Calculated properties

formula, symmetry, case, functional, result
Ba4Cu8SnBiAs6, I-42m, -, GAM, electronic DOS in a window of about ±0.4 eV centered on the Fermi energy 0.357 states/eV per atom
Mo5Ni6Al, Immm, -, TM, electronic DOS in a window of about ±0.4 eV centered on the Fermi energy 0.935 states/eV per atom
Nb3W6Ta2Mo, Immm, under 3 GPa, optB86b-vdW, electronic DOS in a window of about ±0.4 eV centered on the Fermi energy 0.572 states/eV per atom
HfZrC2, P3m1, -, r2SCAN, electronic DOS in a window of about ±0.4 eV centered on the Fermi energy 0.162 states/eV per atom; energy relative to the P63/mmc ordering 13.14 meV atom⁻¹